DFT results

compound; space group; case; functional; result
Be3ZnSeTe3; Pm, no. 6; -1% equibiaxial strain in (100); HSE06; "theoretical minimum direct energy gap 2.224 eV; total energy per atom referenced to zero strain 2.002 meV atom⁻¹; ⟨σ_∥⟩ (tension positive) -1.443 GPa"
Cu2YGaSe4; I-42m, no. 121; -; MS2; theoretical minimum direct energy gap 1.260 eV
Ga3BP4; P-4m2, no. 115; -; QSGW; theoretical minimum direct energy gap 1.725 eV
AlPSnS; P3m1; -; DD-RSH-CAM; theoretical minimum direct energy gap 1.961 eV
CaMg2NBi; P4/mmm, no. 123; lattice fixed to that of CaMg2NSb; HSE06; "theoretical minimum direct energy gap 0.184 eV; median of the optical transition energies 3.930 eV"
Al2BP3; I-4m2, no. 119; -; HSE06; theoretical minimum direct energy gap 1.881 eV
CaAl2C2; P-3m1, no. 164; 4 GPa; rSCAN; theoretical minimum direct energy gap 2.204 eV
MgCd3O4; Pmmm, no. 47; -; HSEsol; theoretical minimum direct energy gap 1.433 eV